With DFT-r2SCAN, we obtain for SiO2 in P3_121 (α-quartz type, under purely uniaxial tensile stress along [2-1-13]) (remark: not checked against measurements; the indices depend on the axes' setting, which may be turned 180° about c from the usual one; the crystal gives way abruptly) an engineering tensile strain at the peak stress of 31.9 %.
With RPBE, we obtain for NiSi in Pnma (MnP-type phase, cell edges b < a < c, stretched along [001] with zero transverse and shear stresses) (remark: not checked against measurements; the functionals may not fail in the same way; not well converged with the k-mesh, so an early peak may not be real) an engineering tensile strain at the peak stress of 14.4 %.
With DFT-PBEsol, we obtain for NbN in Fm-3m (in tension along [110], other stresses relaxed) (remark: not checked against measurements; in r2SCAN the structure is unstable, or nearly so, even before it's strained; earlier instabilities weren't tested) an engineering tensile strain at the peak stress of 7.2 %.
Calculations on GaAs in F-43m (under uniaxial tension along [111], all other stress components relaxed) with DFT-PBEsol (remark: not checked against measurements) yield an engineering tensile strain at the peak stress of 16 %.
With RPBE, we obtain for MoP in P-6m2 (WC-type structure, in tension along [2-1-10], other stresses relaxed) (remark: not checked against measurements) an engineering tensile strain at the peak stress of 15 %.